formula & space group & case & theory & net magnetization [μ_B/atom] \\
\hline
monoclinic Hf$_2$Co$_4$Ga$_3$ & C2/m, No. 12 & (010) slab, 8.6 Å film & DFT (r2SCAN) & 0.4 \\
rhombohedral NaCrSe$_2$ & R3m, No. 160 & (11$\bar{2}$0) slab, 7.4 Å film & r2SCAN+rVV10 & 0.8 \\
tetragonal La$_3$NdS$_4$F$_4$ & I4mm, No. 107 & - & hybrid DFT (HSE06) & 0.2 \\
trigonal Fe$_2$CoNi$_3$ & P$\bar{3}$m1, No. 164 & (11$\bar{2}$0) slab, 7.4 Å film & DFT (PBEsol) & 1.5 \\
CsNiCl3-type rubidium cobalt trichloride & - & - & DFT (r2SCAN) & 0.6 \\
rhombohedral NiGaSi$_2$O$_6$ & R3, No. 146 & - & hybrid DFT (HSE06) & 0.1 \\
cubic Rh$_2$NiAl & Fm$\bar{3}$m, No. 225 & (110) slab, 4.2 Å film & DFT (r2SCAN) & 0.6 \\
AlB2-type chromium diboride & - & (11$\bar{2}$0) slab, 4.4 Å film & r2SCAN+rVV10 & 0.3 \\